DFT results

| crystal | space group | system | functional | surface energy [J/m2] |
|---|---|---|---|---|
| La₇Bi₃N₂(010) surface | Cmmm | 12.7 Å thick layer | PET-MAD-S 1.6 (machine-learned potential) | 0.22 |